At the r²SCAN with HSE06 band edges level, Cl on O's site in MgZn3O4 [Pmn21] (site 2a at 0 0.17 0.62, in the growth that favours it most) shows a formation energy in the +1 charge state with the Fermi level at the valence band maximum of -1.79 eV and a formation energy in the 0 charge state with the Fermi level at the valence band maximum of 1.36 eV.

According to r²SCAN with HSE06 band edges, a sulfur interstitial in Zn₂CdS₃ [Cc] (growth conditions most conducive to defect formation) has a formation energy in the +2 charge state with the Fermi level at the valence band maximum of 1.52 eV, a formation energy in the +1 charge state with the Fermi level at the valence band maximum of 1.38 eV, a formation energy in the 0 charge state with the Fermi level at the valence band maximum of 2.01 eV, a formation energy in the -1 charge state with the Fermi level at the valence band maximum of 5.11 eV and a formation energy in the -2 charge state with the Fermi level at the valence band maximum of 7.84 eV.

According to r²SCAN with HSE06 band edges, a hydrogen interstitial defect in In₂Ca₃Si₃O₁₂ garnet (growth conditions most conducive to defect formation) has a formation energy in the +1 charge state with the Fermi level at the valence band maximum of -1.68 eV and a formation energy in the -1 charge state with the Fermi level at the valence band maximum of 6.30 eV.

At the r²SCAN+rVV10 with HSE06 band edges level, arsenic incorporated on the germanium sublattice in RbCs₂Ge₂Br₇ [C2/m] (in equilibrium with the competing phases the host would decompose into) shows a formation energy in the +1 charge state with the Fermi level at the valence band maximum of 1.23 eV and a formation energy in the -1 charge state with the Fermi level at the valence band maximum of 3.06 eV.

According to r²SCAN with HSE06 band edges, an aluminum interstitial in AlCa₃P₃ [Pnma] (growth conditions most conducive to defect formation) has a formation energy in the +3 charge state with the Fermi level at the valence band maximum of -1.49 eV, a formation energy in the +1 charge state with the Fermi level at the valence band maximum of 0.87 eV and a formation energy in the 0 charge state with the Fermi level at the valence band maximum of 2.41 eV.

At the r²SCAN+rVV10 with HSE06 band edges level, Te on Sb's site in CdInSbTe [R3m] (in the growth that favours it most) shows a formation energy in the +1 charge state with the Fermi level at the valence band maximum of -0.32 eV and a formation energy in the 0 charge state with the Fermi level at the valence band maximum of 0.49 eV.

At the r²SCAN+rVV10 with HSE06 band edges level, antisite selenium on the aluminum sublattice in AlAuSe₂ [Ibam] (growth conditions most conducive to defect formation) (remark: further charges may be stable) shows a formation energy in the +1 charge state with the Fermi level at the valence band maximum of 2.35 eV, a formation energy in the 0 charge state with the Fermi level at the valence band maximum of 2.02 eV, a formation energy in the -1 charge state with the Fermi level at the valence band maximum of 2.42 eV, a formation energy in the -2 charge state with the Fermi level at the valence band maximum of 3.93 eV and a formation energy in the -3 charge state with the Fermi level at the valence band maximum of 5.21 eV.

At the r²SCAN with HSE06 band edges level, C on O's site in Ni2Sc2O7 [Fd-3m] (site 48f at 0.34 0.12 0.12, in equilibrium with the phases into which the crystal would decompose) (remark: further charges may be stable) shows a formation energy in the +3 charge state with the Fermi level at the valence band maximum of 1.98 eV.